Simulation summary

HSE06 predicts that hexagonal BaTiO3 (P63/mmc) has a total magnetic moment per atom of 0.0 μ_B/atom.

r2SCAN+rVV10 predicts that MgInGaTe2Se2 (C2) has a total magnetic moment per atom of 0.0 μ_B/atom.

r2SCAN+U predicts that BaMn2V2O8 (No. 148) has a total magnetic moment per atom of 0.0 μ_B/atom.

r²SCAN gives LiLuF4 (No. 141) a total magnetic moment per atom of 0.0 μ_B/atom.

r²SCAN gives LiTiO2 (No. 115) a total magnetic moment per atom of 0.1 μ_B/atom.

r2SCANh predicts that Tm2W3O12 (No. 32) (remark: 4f moments left out) has a total magnetic moment per atom of 0.0 μ_B/atom.

r2SCAN+rVV10 gives Cs5RbIn2Bi2As2 (No. 12) a total magnetic moment per atom of 0.0 μ_B/atom.

r2SCAN+U predicts that MnFeO2 (No. 122) (remark: the magnetic order is undecided) has a total magnetic moment per atom of 0.2 μ_B/atom.

HSE06+D3 predicts that Sn2GeS6 (No. 162) has a total magnetic moment per atom of 0.0 μ_B/atom.

HSEsol predicts that SnTa2O6 (No. 8) has a total magnetic moment per atom of 0.0 μ_B/atom.

HSEsol gives KYSnS4 (No. 4) a total magnetic moment per atom of 0.0 μ_B/atom.

revTPSS gives Zr6WRe2 (No. 63) a total magnetic moment per atom of 0.0 μ_B/atom.

r²SCAN gives CoNiBe2 (No. 225) a total magnetic moment per atom of 0.0 μ_B/atom.

r²SCAN predicts that Ga2Al3 (R-3m) has a total magnetic moment per atom of 0.0 μ_B/atom.

r2SCAN+rVV10 predicts that CdAl3SiN5 (No. 4) has a total magnetic moment per atom of 0.0 μ_B/atom.

r2SCAN+D4 gives Hf4Ta2C5 (No. 166) a total magnetic moment per atom of 0.0 μ_B/atom.